PET-MAD-S 1.6+D3(BJ) (machine-learned potential) run on SbSeCl [C2/m] finished: volume = 27.3 Å³/atom
HSE06 run on Ga2O3 [Ia-3, #206], under 4.5 GPa pressure finished: calculated minimum direct band gap = 4.633 eV [measured: Ga2O3 (β, C2/m) at ambient pressure: smallest direct gap 4.9 eV (ARPES)]
GGA-PBEsol run on BaAg2Br8 [I422], +2% uniaxial strain along [110], other dimensions held finished: strain energy Es = 1.163 meV/atom, uniaxial stress σ (positive in tension) = 0.573 GPa
OFR2 run on Pt4MoW [P4/mmm, #123] finished: calculated band gap = 0.00 eV
PET-OMat-S (machine-learned potential) run on Ga3GdO6 [R3, #146], +2.4% [0001] uniaxial strain (remark: without LO-TO splitting) finished: highest optical phonon frequency at Γ = 620 1/cm
EAM (force field) run on AgCoZr4 [P4/mmm, #123] finished: arithmetic mean of the Voigt and Reuss shear moduli = 31.09 GPa, polycrystalline Young's modulus (Hill) = 85.07 GPa, second-order elastic constant C11 = 140.3 GPa, second-order elastic constant C12 = 82.49 GPa, second-order elastic constant C13 = 102.4 GPa, second-order elastic constant C33 = 114.5 GPa
PBEsol+DMFT run on CuRuNbHf [Pmmm, #47] finished: maximum long-time d-shell magnetic moment in the paramagnetic phase = 0.042 μ_B, largest instantaneous d-electron local moment = 1.754 μ_B, quasiparticle mass enhancement 1/Z = 1.092
r²SCAN+rVV10 run on MnCuYGe2 [I-4m2, #119], +1.5% [110] uniaxial strain finished: volume = 17.4 Å³/atom
TM run on Pt4Co [I4/m, #87] finished: net magnetic moment μ = 0.62 μ_B/atom
GGA-PBEsol run on Pt3Cs2Te4 [Fmmm, #69] finished: lowest optical phonon frequency at Γ (imaginary shown as negative) = 36.53 1/cm
optB88-vdW run on LaCo2Sn2B [P4/mmm], on the lattice of LaCo2Ga2B finished: calculated band gap = 0.00 eV
SevenNet-l3i5 (machine-learned potential) run on GaCuSe2 [P63/mmc, #194] finished: formation energy from the elements = -0.22 eV/atom [measured: GaCuSe2 (I-42d): formation enthalpy -316.6 kJ/mol]
GGA-PBEsol run on Al2GaLa2Ge [P-6m2, #187], +0.5% equibiaxial strain in (0001) finished: volume = 23.4 Å³/atom
r²SCAN+D3(BJ) run on AlBPSb [P3m1, #156] finished: volume = 19.2 Å³/atom
r²SCAN+rVV10 run on BiNiTe [Pmn21, #31] finished: formation energy from the elements = -0.18 eV/atom
HSE06 run on TaLuO4 [P2/c, #13], +1.6% [010] uniaxial strain finished: lowest optical phonon frequency at Γ (imaginary shown as negative) = 92.41 1/cm
r²SCAN run on RuPdSrGe2 [I-4m2, #119] finished: calculated density = 7.541 g cm⁻³, avg. NN distance rNN = 2.638 angstrom, a = 4.205 angstrom, lattice parameter c = 10.97 angstrom, average distance from the Pd site to its 4 nearest neighbors = 2.471 angstrom
r²SCAN+rVV10 run on Sn2Pb2S3Te [Cm, #8] finished: formation energy from the elements = -0.53 eV/atom
LDA run on CsCdBiBr6 [P312] finished: formation energy from the elements = -1.28 eV/atom
HSE06 run on Sr2H2BrI [P4mm, #99] finished: bulk modulus B0 = 19 GPa
SevenNet-0+D3(BJ) (machine-learned potential) run on AuRbF6 [R-3, #148] finished: arithmetic mean of the Voigt and Reuss shear moduli = 6.99 GPa, polycrystalline Young's modulus (Hill) = 18.53 GPa, second-order elastic constant C11 = 32.16 GPa, second-order elastic constant C12 = 15.94 GPa, second-order elastic constant C13 = 8.07 GPa, second-order elastic constant C33 = 31.66 GPa
r²SCAN-L run on PtRhSc2 [P4/mmm, #123] finished: electronic DOS in a window of about ±0.2 eV centered on the Fermi energy = 0.531 states/eV per atom, mean Fermi velocity ⟨vF⟩ = 5.512 10⁵ m/s
GGA-PBEsol run on GaInCu2Se4 [I-4, #82] finished: second-order elastic constant C44 = 35.76 GPa, ν_VRH = 0.328, longitudinal wave velocity of the polycrystalline aggregate = 4.205 km s⁻¹, transverse elastic wave velocity in the polycrystal = 2.129 km s⁻¹, θD from elastic constants = 250.5 K
GGA-PBEsol run on TiGe [Immm, #71] finished: calculated density = 6.170 g cm⁻³, avg. NN distance rNN = 2.628 angstrom, a = 2.881 angstrom, cell parameter along the b axis = 8.091 angstrom, lattice parameter c = 11.13 angstrom, average distance from the Ti site to its 4 nearest neighbors = 2.658 angstrom [measured: TiGe (orthorhombic, Pmm2): density 5.86 g/cm³]
HSE06 run on ZnMgO2 [P-4m2, #115], -1.5% equibiaxial strain in (001) finished: calculated band gap = 3.42 eV [measured: Mg0.5Zn0.5O (alloy): band gap 4.5 eV (film)]
PET-OMAD-S (machine-learned potential) run on ZnCaGe [P63/mmc, #194] finished: formation energy from the elements = -0.56 eV/atom
HSE06 run on PdSrO3 [P63mc, #186] finished: calculated minimum direct band gap = 3.668 eV, directionally averaged hole effective mass (harmonic mean) = 2.393 mₑ
HSE06 run on SnTl2MgS4 [I-42m, #121] finished: a = 7.949 angstrom, lattice parameter c = 6.580 angstrom, calculated density = 5.431 g cm⁻³, avg. NN distance rNN = 2.639 angstrom, average distance d_avg from Tl to the 10 nearest atoms = 3.382 angstrom
MACE-MPA-0 (machine-learned potential) run on Zr3HfSi4 [Pm] finished: formation energy from the elements = -0.92 eV/atom
PET-OMat-S+D3(BJ) (machine-learned potential) run on SnAg2BaS2Se2 [C2, #5], -2% equibiaxial strain in (001) finished: strain energy Es = 3.467 meV/atom, mean biaxial stress (tension positive) = -1.067 GPa
r²SCAN run on PdMg2 [I4/mmm, #139] finished: electrical resistivity at 300 K = 5.0 μΩ·cm
HSE06 run on Al7As5Sb2 [R3m], at 6 GPa finished: calculated minimum direct band gap = 1.632 eV